Calculations on In3Ga3Se2STe3 (P1, triclinic) with DFT-LDA (remark: doubtful: it includes the strain energy of another functional's geometry) yield an energy of mixing from InGaSeTe and InGaSTe in the Cm structure of -0.403 meV/atom.